At the DFT-PBEsol level, CO2 (space group P6222, no. 180) (remark: doubtful) shows a harmonic mean of the directional hole effective masses of 1.742 m₀. According to PBEsol+U, the potassium copper fluoride KCuF6 (space group R-3, no. 148) (remark: doubtful) has a harmonic mean of the directional hole effective masses of 6.979 m₀. At the DFT-PBEsol level, the vanadium molybdenum oxide V2MoO8 (space group Cmm2, no. 35) (-0.75% uniaxial strain along [100]) shows a harmonic mean of the directional hole effective masses of 1.967 m₀, a strain energy of 0.476 meV per atom and a uniaxial stress (+ tensile, − compressive) of -1.562 GPa. According to DFT-r2SCAN, defect chalcopyrite Ga2HgSe4 (+2% uniaxial strain along [001]) has a harmonic mean of the directional hole effective masses of 0.294 m₀, a strain energy of 0.970 meV per atom and a uniaxial stress (+ tensile, − compressive) of 0.633 GPa.